Simulation summary

According to LAK on r2SCAN geometries, an In atom (bonded to 6 O at 2.08 to 2.44 Å) (the higher in coupling of 2 such) in amorphous indium gallium oxide with an atomic In:Ga ratio of 2:1 (pristine, quenched model 6) (remark: such values missed their lab check, which had only other elements; a learned potential made the glass; the sign means little, as η is near 1) has a ¹¹⁵In nuclear quadrupole coupling constant (C_Q) of 278 MHz. According to DFT (PBEsol), the band of the N-H stretch of weakly hydrogen-bonded NH bonded to two Si (one mode per cell) at the reacting site after the step N-H* + N-HfCl3* → (N)2HfCl2* + HCl (earlier: HfCl4 binds at N-H and loses Cl as HCl) on β-Si3N4(0001) with 6.0 NH2 and 6.0 NH per nm² (1.5 nm² cell) (remark: not checked against measurements; another conformer than in r2SCAN+rVV10; the product may have lower forms; rough, from few k-points) has an in-plane infrared intensity I$_{x}$ + I$_{y}$ per cell of 210 km/mol. At the r2SCAN-D4/SMD//B3LYP-D4 level, the water-phase oxidation of Si-Si in the silicon model cluster SiH(SiH$_{3}$)F-SiH$_{3}$ by H$_{2}$O$_{2}$ with the F⁻ anion (3 extra waters included explicitly, relative to the preassociated etchant at 1 M, multistep oxidation path) (remark: this method missed its lab check) shows a free energy of the pre-reaction complex with respect to the isolated reactants at 25 °C of 14.5 kJ/mol, a Gibbs free energy change for forming the intermediate adduct from the separated reactants at 25 °C of 13.9 kJ/mol, a G(TS2) − G(separated reactants) at 25 °C (TS2: Si–O formation, Si–Si and O–O cleavage, 3 H transfers) of 12.6 kJ/mol and a ΔG of the product complex vs. separated reactants (25 °C) of -519.4 kJ/mol. According to DD-PBE0 on HSE06 geometries, F on C's site next to Ga on Si's site in 4H-SiC [P63mc] (4H polytype, charge +1, spin 1/2, on the hexagonal site of Si and the quasi-cubic site of C, about C1 symmetry, nucleus: Si with 4 C at 1.87 to 1.90 Å, 2.92 Å from the atom with the most spin) (remark: this charge is never the stable one; rough, as it's sensitive to the k-mesh; the isotropic part lacks core polarization) has a Fermi-contact hyperfine coupling a for silicon-29 of -38.9 MHz and a ²⁹Si anisotropic HFCC A$_{aniso}$ (A∥ = A$_{iso}$ + 2A_aniso) of -1.69 MHz.